Calculated properties

PBEsol on HSE06 geometries gives a manganese atom occupying a silicon lattice site in 3C-CSi (3C, q = -1, S = 2, approx. Cs point group) a total carbon spin population of 0.28 electrons, a total manganese spin population of 3.04 electrons and a total silicon spin population of 0.68 electrons.